[N12] (110)-oriented tetragonal Hf3RuZn2 surface (space group P4/mmm, no. 123), 4.6 Å thick layer (remark: doubtful: it includes the strain energy of another functional's geometry): surface energy per unit area = 2.0 J m⁻²
[optB88-vdW] (10-10)-oriented rhombohedral NSc3Zn surface (space group R-3c, no. 167), 7.1 Å thick layer (remark: doubtful: it includes the strain energy of another functional's geometry): surface energy per unit area = 2.1 J m⁻²
[vdW-DF3-opt1] (101)-oriented tetragonal NNbZr surface (space group P4/nmm, no. 129), 9.1 Å thick layer (remark: doubtful: it includes the strain energy of another functional's geometry): surface energy per unit area = 2.8 J m⁻²
[MACE-MPA-0 (machine-learned potential)] (001)-oriented orthorhombic Ga2PtZr surface (space group Pnma, no. 62), 14.8 Å thick layer: surface energy per unit area = 1.6 J m⁻²
[HSE06] (110)-oriented monoclinic Ga2MnO4 surface (space group C2/m, no. 12), 5.7 Å thick layer (remark: not the ground state): surface energy per unit area = 0.8 J m⁻²
[r²SCAN] (100)-oriented tetragonal Co2Ge2Lu surface (space group I4/mmm, no. 139), 5.8 Å thick layer: surface energy per unit area = 2.1 J m⁻²
[r²SCAN-L] (10-11)-oriented trigonal BiF6Fr2 surface (space group P-3m1, no. 164), 7.6 Å thick layer (remark: doubtful: it includes the strain energy of another functional's geometry): surface energy per unit area = 0.2 J m⁻²
[HSE06] (110)-oriented tetragonal AlAuTa2 surface (space group P4mm, no. 99), 10.1 Å thick layer (remark: doubtful: it includes the strain energy of another functional's geometry): surface energy per unit area = 2.1 J m⁻²
[HSE06] Rb2VF2Cl4 (space group C2/m), (110) surface, 5.6 Å film: surface energy per unit area = 0.1 J m⁻²
[r²SCAN] (100)-oriented monoclinic CaNi3Sb2 surface (space group C2/m, no. 12), 14.2 Å thick layer: surface energy per unit area = 1.1 J m⁻²
[PET-OMat-S (machine-learned potential)] (100)-oriented tetragonal HfNiPtZn surface (space group I-4m2, no. 119), 9.9 Å thick layer: surface energy per unit area = 1.7 J m⁻²
[PBEsol] Sr2AlO4 (space group I4/mmm), (001) surface, 12.4 Å film: surface energy per unit area = 0.6 J m⁻²
[SevenNet-0+D3(BJ) (machine-learned potential)] HgZnS2 (space group Pna21), (010) surface, 4.0 Å film: surface energy per unit area = 0.4 J m⁻²
[r²SCAN] Li2PtH6 (space group Fm-3m), (111) surface, 15.3 Å film: surface energy per unit area = 0.2 J m⁻²
[LAK] (010)-oriented monoclinic ordered Ga0.2Al0.8P0.8As0.2 surface (space group Cm, no. 8), 3.9 Å thick layer (remark: doubtful: it includes the strain energy of another functional's geometry): surface energy per unit area = 0.8 J m⁻²
[PBEsol] orthorhombic gersdorffite (AsNiS), (100) slab, 5.6 Å thick layer: surface energy per unit area = 0.6 J m⁻²